Computed values

compound & case & theory & remark & E$_{m}$ into a neighbouring V_Hf [eV] \\
\hline
Ga on Hf's site in amorphous Hf41Si11N48 & mean over sites & r²SCAN & not checked against measurements; a learned potential made the glass; some hops end in hardly any well; sites were chosen for an easy hop of the host's atom & 0.56 \\